wurtzite-type Al0.67Sc0.33N substituted with zinc on 12.5% of the cation sites and compensating nitrogen vacancies on 4.17% of the nitrogen sites, stress-free, one quasi-random Al26Sc16Zn6N46 cell, lowest unconstrained path found for polarization reversal in 48 formula units | r2SCAN+rVV10 (remark: not checked against measurements) | switching barrier 34.4 meV per formula unit